DFT results

Formula	Symmetry	Theory	Result
MgVO2 (magnesium vanadium oxide)	R-3m	r2SCAN+U	hole eff. mass (ab plane) 3.7 m_e; hole effective mass along the c axis 17 m_e
C17H18Br2N2O	C2/c	r2SCAN+rVV10	m*_h (2° off [10−1]) 4.8 m_e; m*_h (18° off [101]) 6.6 m_e; m*_h,b 14 m_e
RbH2I3O9	P1	r2SCAN	m*_h (23° off [11−1]) 2.5 m_e; m*_h (6° off [111]) 5.7 m_e; m*_h (5° off [1−10]) 7.6 m_e
C18H13BF2N2O3	P-1	r2SCAN+rVV10	m*_h (16° off [101]) 3.4 m_e; m*_h (24° off [1−10]) 14 m_e